Formula	Case	Method	Remark	Result
layered hexagonal (held flat) Zn0.67Mg0.33O with Se on 2.08% of the anion sites	stress-free, one quasi-random Zn32Mg16O47Se cell	r2SCAN+rVV10	-	volume per cation 22.64 Å^3; axial ratio 1.273
La-substituted Pbca ZrO2 (antipolar orthorhombic), La/(all cations) = 12.5%, compensating O vacancy site fraction = 3.12%	εxx = εyy = 0% referred to the polar phase's (111) plane, this phase's own lowest-energy orientation, one SQS realization, Zr28La4O62	r2SCAN+rVV10	-	volume per cation 35.04 Å^3; average in-plane stress (positive = tensile, negative = compressive) 0.1 GPa
sphalerite-structure AlN:(Mg,W) with 37.5 at.% Mg and 12.5 at.% W relative to all cations	fully relaxed Al24Mg18W6N48 supercell, one special quasi-random structure	r2SCAN+rVV10	-	volume per cation 23.40 Å^3
polar orthorhombic (Pca21) ZrO2 with La on 6.25% of the cation sites and Nb on 6.25% of the cation sites	(001) film at 0% biaxial strain, one quasi-random Zr28La2Nb2O64 cell, uniform polarization reversal through the tetragonal structure	r2SCAN+rVV10	-	transition-state cell volume normalised by the number of cation sites 34.58 Å^3; calculated band-gap energy (at the transition state) 3.8 eV
polar orthorhombic (Pca21) ZrO2 with N on 3.12% of the anion sites and compensating vacancies on 1.56% of the O sites	(001) film, 0% biaxial strain, Zr32O61N2 supercell, uniform switching with O crossing the cation planes via Pbcm	r2SCAN+rVV10	-	transition-state cell volume normalised by the number of cation sites 33.40 Å^3; calculated band-gap energy (at the transition state) 3.0 eV
gallium- and lutetium-codoped wurtzite AlN, with 16.7% and 16.7% of cation sites occupied, respectively	fully relaxed, one Al32Ga8Lu8N48 SQS, lowest unconstrained polarization switching pathway found for 48 f.u.	r2SCAN+rVV10	-	transition-state cell volume normalised by the number of cation sites 23.33 Å^3; c/a ratio at the transition state 1.617; calculated band-gap energy (at the transition state) 3.2 eV
Sr/Hf co-doped rocksalt AlN with 8.33% Sr and 8.33% Hf on the cation sites	fully relaxed Al40Sr4Hf4N48 supercell, one special quasi-random structure	r2SCAN+rVV10	-	volume per cation 18.97 Å^3
zinc blende GaN doped with 8.33% Fe on the cation sites	fully relaxed Ga44Fe4N48 supercell, one special quasi-random structure	r2SCAN+rVV10	an electronic state is unsure	volume per cation 22.69 Å^3; M_tot per cell (spin only, FM start) 20 μB
tetragonal polymorph of ZrO2 (P42/nmc) with 6.25% of its cation sites taken by Sc and 3.12% by W	fully relaxed Zr29Sc2WO64 supercell, one special quasi-random structure	r2SCAN+rVV10	-	volume per cation 33.49 Å^3
ZnS, layered hexagonal, buckling suppressed by constraint, Cd dopant on 50% of cation sites	fully relaxed Zn24Cd24S48 supercell, one special quasi-random structure	r2SCAN+rVV10	-	volume per cation 43.21 Å^3; axial ratio 1.384
lithium- and silicon-codoped wurtzite AlN, with 8.33% and 16.7% of cation sites occupied, respectively	fully relaxed, one Al36Si8Li4N48 SQS, lowest unconstrained polarization switching pathway found for 48 f.u.	r2SCAN+rVV10	-	transition-state cell volume normalised by the number of cation sites 20.73 Å^3; c/a ratio at the transition state 1.618; calculated band-gap energy (at the transition state) 2.9 eV
polar Pca2₁ phase of HfO2 with 12.5 cat.% Pr and compensating vacancies on 3.12% of O sites	zero stress, single Hf28Pr4O62 SQS, homogeneous polarization switching via Pbcm, O ions crossing the cation planes	r2SCAN+rVV10	the polar phase is strongly distorted; includes an atom's hop to another site; 4f levels left out	transition-state cell volume normalised by the number of cation sites 33.90 Å^3; calculated band-gap energy (at the transition state) 3.6 eV
polar orthorhombic Hf0.5Zr0.5O2 (space group Pca2_1) with 6.25% of the cations replaced by Sr and 12.5% by Nb	fully relaxed Hf13Zr13Nb4Sr2O64 supercell, one special quasi-random structure	r2SCAN+rVV10	-	volume per cation 33.96 Å^3; mean polar displacement of the anions from their fluorite sites 0.258 Å
w-AlN with 25% of the cation sites occupied by Mg and 25% by Zr (dopants filling adjacent c-planes in sequence)	σ = 0, Al24Mg12Zr12N48 cell, lowest unconstrained +P → −P path found for 48 f.u.	r2SCAN+rVV10	-	transition-state cell volume normalised by the number of cation sites 23.72 Å^3; c/a ratio at the transition state 1.356; calculated band-gap energy (at the transition state) 2.7 eV
polar orthorhombic ZrO2 (space group Pca2_1) with 3.12% of the cations replaced by Ba and 6.25% by Ta	fully relaxed, one Zr29Ta2BaO64 SQS, lowest unconstrained polarization switching pathway found for 32 f.u.	r2SCAN+rVV10	-	transition-state cell volume normalised by the number of cation sites 34.43 Å^3; calculated band-gap energy (at the transition state) 4.3 eV
(Mg, Zr) co-doped layered hexagonal AlN with 8.33% Mg and 8.33% Zr on the cation sites, layers held flat	epitaxially strained to the (0001) plane of the wurtzite phase at -3% biaxial strain, single Al40Mg4Zr4N48 SQS	r2SCAN+rVV10	-	volume per cation 19.37 Å^3; axial ratio 1.532; average in-plane stress (positive = tensile, negative = compressive) -49.1 GPa